NiCp adsorbed on Al/Ni-terminated NiAl(110) precovered with 12.2 Al per nm² (slab area 1.64 × 10⁻¹⁴ cm² per cell) was studied in optB88-vdW//rev-vdW-DF2 (remark: the same calculation in rev-vdW-DF2 missed its lab check on clean surfaces), where its formation energy (against Ni(s), CH4(g) and H2(g)) equals 4.11 eV.

Within r²SCAN + transition-state theory with r²SCAN vibrations, interstitial Si in HfSi2 [Cmcm] (remark: this method missed its lab check on diffusion in compounds) is found to have a log10 of the defect's own diffusion coefficient in cm²/s at 300 °C (along b) of -12.4.

Within rev-vdW-DF2, an ordered monolayer of the thiol C12H26S (R-SH → RS* + H*, R = dodecyl, H* on a surface anion) on bare rutile TiO2(110) (remark: this kind of calculation missed its lab check; sensitive to the slab's thickness; at one density or more, not every molecule is bonded to the surface; at one density or more, protons moved, so the layer isn't quite the equation's product) is found to have a packing density with the lowest energy per molecule (out of 2.61, 3.49 and 5.23) of 2.61 molecules/nm².

Within scalar-relativistic PBE0, an isolated pair of neutral La and Os atoms (lowest electronic state found, classical scattering by the repulsive part of the potential, by centre-of-mass energy) (remark: not checked against measurements) is found to have a momentum-transfer cross section (at 100 eV) of 5.33 Å², a momentum-transfer cross section (at 300 eV) of 3.69 Å², a momentum-transfer cross section (at 1000 eV) of 2.21 Å² and a momentum-transfer cross section (at 3000 eV) of 1.25 Å².

The reaction Si-O + HBr → Si-Br + H-O of one molecule with one Si-O bond in Si$_{22}$C$_{22}$O$_{33}$H$_{66}$ supercell representing low-k OSG (SiCOH) with one terminal methyl per Si (at one 1.64 Å bond picked for a low transition state, with the attacked Si bonded to O at 1.62, O at 1.64, O at 1.65 and C at 1.84 Å, and the leaving O to 2 Si at an angle of 127° to the bond, with the molecule beside it, before it reacts) was studied in r²SCAN+rVV10 (remark: the glass is a bond-switching model), where its distance from the attacked Si to the leaving O equals 1.66 Å, its distance from the attacked Si to the molecule's Br equals 3.90 Å, its distance from the molecule's Br to the transferred H equals 1.46 Å and its distance from the leaving O to the transferred H equals 1.76 Å.

The band of the antisymmetric Si-H stretch of SiH2 bonded to Ge and Si (one mode per cell) at the reacting site after the step Si2H6(g) → Si2H5* + H* (at the two atoms of one dimer (bare Si and bare Ge)) on (2×1) Si(001) with H termination everywhere else (computational cell 2.4 nm² in area) was studied in rev-vdW-DF2 (remark: the product may have lower forms), where its mean length of the stretching bonds equals 1.499 Å.

Within GGA-PBEsol, a P interstitial (P$_{i}$) in Ni$_{2}$Si [Pnma] (remark: not checked against measurements; a host atom left its site as it relaxed) is found to have a formation energy relative to that of P's most stable site (extreme Ni-rich limit, where a native defect costs no energy) of 4.75 eV, a formation energy relative to that of P's most stable site (extreme Si-rich limit, where a native defect costs no energy) of 2.58 eV and a formation energy relative to that of P's most stable site (chemical potentials midway between their two extremes) of 3.67 eV.

NH$_{3}$/GaSb(110), clean surface (molecular adsorption, coverage 0.63 nm⁻²) was studied in RPBE-D3//r²SCAN+rVV10 (remark: the same calculation in r2SCAN+rVV10 missed its lab check), where its adsorption energy (negative if bound) equals -0.95 eV.

Within RPBE ΔSCF on r²SCAN+rVV10 geometries, a C atom (bonded to 3 H and N; one of 2 alike) of intact adsorbed SiMe3(NMe2) on bare RuAl(110) (coverage 1.00 per nm²) (remark: not checked against measurements) is found to have a core-level C 1s binding-energy shift (relative to C bonded to 3 H and N in gaseous SiMe3(NMe2), after adding the adsorbate-free surface's work function) of -0.83 eV.

Within PBEsol ΔSCF on HSE06 geometries, an O atom (bonded to 2 Si at 1.59 to 1.60 Å with an angle of 167°; 3.0 Å from the defect's centre; 5.9 Å into the amorphous SiO2 from the interface) at interstitial H (charge +1; 5.1 Å into the amorphous SiO2 from the interface) in a stack of SiO$_{2}$ on (111)-oriented Si (remark: atoms' shifts narrowly missed their lab check; one small model of the interface) is found to have a core-level O 1s binding-energy shift (relative to the mean line inside the amorphous SiO2 without the defect) of 0.79 eV, an initial-state part of the O 1s shift (relative to the mean line inside the amorphous SiO2 without the defect) of 0.82 eV and a final-state (screening) part of the O 1s shift (relative to the mean line inside the amorphous SiO2 without the defect) of -0.03 eV.

gaseous AlEt2Cl (name: chlorodiethylaluminium) was studied in r²SCAN-D4//ωB97X-D3(BJ) (remark: not checked against measurements), where its adiabatic electron affinity equals 0.55 eV and its anion vertical detachment energy equals 1.43 eV.

Within GGA-PBEsol, tetragonal (P42/nmc) HfO2 with Mg on 3.12% of the cation sites and compensating vacancies on 1.56% of the O sites (clamped to the polar phase's (111) plane at -2% biaxial strain, in its own lowest orientation, one quasi-random Hf31MgO63 cell) (remark: not checked against measurements; the tetragonal cell is distorted, and is tetragonal only on average) is found to have a calculated band gap (counting any defect levels) of 4.26 eV.

Within LAK, MnP-type IrSi [Pnma] (r2SCAN-relaxed structure, b < a < c) (remark: the lattice has imaginary phonons at 295 K in one or more functionals) is found to have a ballistic conductance per area (across the (001) plane) of 0.308 ×10¹⁵ S/m², a ballistic conductance per area (across the (100) plane) of 0.182 ×10¹⁵ S/m², a ballistic conductance per area (across the (010) plane) of 0.685 ×10¹⁵ S/m², a ballistic conductance per area (across the (110) plane) of 0.597 ×10¹⁵ S/m², a ballistic conductance per area (across the (101) plane) of 0.235 ×10¹⁵ S/m² and a ballistic conductance per area (across the (011) plane) of 0.634 ×10¹⁵ S/m².

the gas-phase dissociative electron attachment e⁻ + SiHClBr → SiClBr⁻ + H was studied in ωB97M-V//ωB97X-D3(BJ) (remark: not checked against measurements), where its thermochemical threshold energy at 0 K equals 0.65 eV.

the homogeneous gas-phase ligand metathesis RhCl(PF3)2 + SiH3N(CH3)2 → Rh(N(CH3)2)(PF3)2 + SiH3Cl was studied in collision-limit rate theory on PBE0-D3(BJ)//ωB97X-D3(BJ) (remark: not checked against measurements; no saddle was found, and the real rate may be far lower), where its log10 of an upper bound on the rate constant in cm³ molecule⁻¹ s⁻¹ (100 °C, high-pressure limit) equals -13.5, its log10 of an upper bound on the rate constant in cm³ molecule⁻¹ s⁻¹ (200 °C, high-pressure limit) equals -12.9, its log10 of an upper bound on the rate constant in cm³ molecule⁻¹ s⁻¹ (300 °C, high-pressure limit) equals -12.4 and its log10 of an upper bound on the rate constant in cm³ molecule⁻¹ s⁻¹ (400 °C, high-pressure limit) equals -12.1.

An O atom (bonded to 1 Ga and 2 Zn; 2.73 Å from the defect) at an O vacancy holding one H (charge +1; as H on metal; the missing O was bonded to 1 In and 3 Zn; nearest metals In at 2.0 Å, Zn at 2.1 Å, Zn at 2.2 Å, Zn at 2.7 Å and Zn at 3.2 Å) in non-crystalline In–Ga–Zn oxide with [In]:[Ga]:[Zn] = 3:1:1 was studied in LAK on r²SCAN geometries (remark: such values missed their lab check; a learned potential made the glass; the sign means little, as η is near 1), where its quadrupole coupling C_Q of ¹⁷O equals 4.00 MHz.

Interstitial W in 4H-SiC [P63mc] (4H polytype, charge +3, spin 1/2, about Cs symmetry) was studied in DD-PBE0 on HSE06 geometries, where its net spin on all the C atoms equals 0.43 electrons, its net spin on all the Si atoms equals 0.17 electrons and its net spin on all the W atoms equals 0.40 electrons.

Within GGA-PBEsol, the vacancy-mediated Si self-diffusion jump in YSi [Cmcm] (jump distance 4.28 Å, fractional displacement (-1, 0, 0)) (remark: not checked against measurements; not relaxed in its magnetic state) is found to have an energy barrier of 4.28 eV.

Er in place of Al at the 180° domain wall on (10-10) in wurtzite AlN (the zigzag inversion boundary IDB*, charge 0, one defect per 93 Å² of wall) was studied in PBEsol on r²SCAN+rVV10 geometries (remark: not checked against measurements), where its binding energy to the wall (positive if they attract) equals 0.049 eV and its size of its energy difference between the two domains equals 0.000 eV.

The reaction HfCp(NMe2)3 → Hf(C5H5)(NMe2)2* + NMe2* (HfCp(NMe2)3 = (cyclopentadienyl)tris(dimethylamido)hafnium) at a full inhibitor layer of hexanethiol (bound by HexSH → C6H13S* + ½ H2; 6.1 per nm²), less one molecule per cell, on bare Cu(111) (1.48 nm² cell, gas at 10 Pa) was studied in transition-state theory on r²SCAN+rVV10 (remark: not checked against measurements; a lower path may exist; a surface atom is drawn up, over an unknown barrier; from a constrained structure, not a true saddle; the inhibitors move aside, over an unknown barrier; with estimated vibrations), where its log10 of the prefactor of the reaction from the adsorbed state in s⁻¹ (250 °C) equals 9.8 and its log10 of the rate constant of the reaction from the adsorbed state in s⁻¹ (250 °C) equals -62.0.

the gas-phase electron-impact dissociative ionization e + FeCl$_{2}$ → FeCl⁺ + Cl + 2e was studied in CCSD(T)//ωB97X-D3(BJ) (remark: not checked against measurements), where its thermochemical threshold energy at 0 K equals 12.69 eV.

Within r²SCAN, wurtzite-structure ZnO with 66.7% of its cation sites occupied by Mg ((0001) film, biaxial strain ε = -1%, one quasi-random cation arrangement in a Mg$_{32}$Zn$_{16}$O$_{48}$ cell) (remark: not checked against measurements) is found to have a longitudinal sound speed along c at open circuit of 7.64 km/s.

the gas-phase dissociative electron attachment e⁻ + RuCpCl(CO)2 → RuCpCl(CO)⁻ + CO was studied in r²SCAN-D4//ωB97X-D3(BJ) (remark: not checked against measurements), where its thermochemical threshold energy at 0 K equals -0.05 eV.

The reaction HCl(g) → HCl(surface, split or whole) on amorphous HfO$_{2}$ surface with an initial OH density of 6.7 nm⁻², after uptake of 5.0 HCl nm⁻² (periodic surface cell, 1.20 nm² in area) was studied in (RPA+rSE)@PBEsol//r²SCAN+rVV10 (remark: not checked against measurements; a rebuilt layer, which a real surface needn't reach; one patch of a glass that a learned potential made; rSE may overbind here), where its mean reaction energy (from zero up to this coverage) equals -1.17 eV.

Na substituting for Ga (Na$_{Ga}$) in GaN (charge 0, spin 1, about Cs symmetry, nucleus: Ga with 4 N at 1.89 to 1.98 Å, 4.8 Å from the atom with the most spin, mean of 3 alike) was studied in PBEsol on HSE06 geometries (remark: the isotropic part lacks core polarization), where its isotropic ⁶⁹Ga hyperfine coupling a equals -12.4 MHz and its axial ⁶⁹Ga hyperfine coupling b (A∥ = a + 2b) equals 0.82 MHz.

gaseous SbCl2(NHMe)⁻ (doublet, anion of: dichloro(methylamido)antimony) was studied in ωB97X-D3(BJ), where its Hirshfeld charge on the Sb atom equals 0.18 e, its least positive Hirshfeld charge on one Cl atom equals -0.49 e, its most positive Hirshfeld charge on one Cl atom equals -0.43 e, its Hirshfeld charge on the methylamido ligand equals -0.26 e, its Hirshfeld spin population on the Sb atom equals 0.79 and its Hirshfeld spin population on each Cl atom equals 0.04.

Within LC-ωPBE-D3(BJ)/SMD//B3LYP-D4, the rupture of the Si–N bond of Si(NH$_{2}$)$_{3}$-NHSiH$_{3}$ (a molecular model of silicon nitride) by the OH⁻ anion together with the N(CH$_{3}$)$_{4}$⁺ cation in water (associative mechanism, 3 additional explicit waters, preformed etchant complex at 1 mol/L) (remark: this method missed its lab check; in ωB97M-V/SMD it lies below a neighboring minimum, so is no barrier from that side) is found to have a Gibbs energy of the third transition state relative to the separated reactants (H transfer, 25 °C) of 60.4 kJ/mol and a Gibbs energy of the fourth transition state relative to the separated reactants (H transfer, 25 °C) of 57.4 kJ/mol.

Within ωB97M-V//ωB97X-D3(BJ), I⁻ formation from gas-phase PtI$_{3}$⁻ by neutral loss of PtI$_{2}$ (remark: not checked against measurements) is found to have a dissociation energy at 0 K of 2.37 eV.

gadolinium–cerium co-doped tetragonal Hf$_{0.5}$Zr$_{0.5}$O$_{2}$ (P42/nmc), on 12.5% and 6.25% of cation sites respectively, with 3.12% of O sites vacant as compensation (unstressed, disorder represented by a single Hf$_{13}$Zr$_{13}$Gd$_{4}$Ce$_{2}$O$_{62}$ quasirandom cell) was studied in r²SCAN+rVV10 (remark: the tetragonal cell is distorted, and is tetragonal only on average; nearer to cubic than to tetragonal), where its volume per cation site equals 34.26 Å³.

gaseous InMeF(dmp) (name: (3-dimethylaminopropyl)fluoro(methyl)indium) was studied in B2GP-PLYP-D3(BJ)//ωB97X-D3(BJ) (remark: not checked against measurements; the ion is at best metastable), where its anion vertical detachment energy (the anion is rearranged) equals 0.96 eV.

Within r²SCAN, interstitial C at the metastable form of the coincidence interface of C54 TiSi2(001) with N-terminated TiN(111) (most stable interstitial site, one solute atom per 1.38 nm², matched at 7:19 surface cells, rotated by 4.2°, TiN strained by -3.1% and -3.6%, with a the shortest axis and c the longest) (remark: not checked against measurements; an idealized interface, with no sites tried inside the TiN; the clean interface may be only metastable) is found to have a segregation energy from an interstitial site in bulk TiSi2 (negative if bound) of -2.23 eV.

one sulfur atom substituting for silicon in the uppermost plane of the silicon-terminated (112) face of tetragonal MoSi$_{2}$ (structural relaxation displaces sulfur from the site) was studied in RPBE on rescaled rev-vdW-DF2 geometries (remark: the same calculation in rev-vdW-DF2 missed its lab check on pure metals), where its substitution energy (S taken from gaseous H2S minus H2, Si returned to solid Si) equals -0.23 eV and its segregation energy (from the like site 4.4 Å deep, negative if this site is favored) equals -1.66 eV.